Calculated properties

[an independent-particle absorption spectrum (r2SCAN, shifted to HSE06's gap)] cubic Rb2LiIrF6 (No. 225), gap: HSE06, wavelength: 589, thickness: 500: calculated offset of the absorption edge above Eg = 0.25 eV, polarization anisotropy of the absorption onset = 0.00 eV, linear absorption coefficient at a wavelength of 589 nm = 0.00 per μm, maximum theoretical power conversion efficiency (PCE) of a solar absorber layer 500 nm thick = 0.0 %, n(589 nm) = 1.59, birefringence (λ = 589 nm) = 0.000
[an independent-particle absorption spectrum (r2SCAN+rVV10, shifted to HSE06's gap)] half-Heusler LiZnN, gap: HSE06, wavelength: 589, thickness: 500: calculated offset of the absorption edge above Eg = 0.01 eV, n(589 nm) = 2.66, birefringence (λ = 589 nm) = 0.000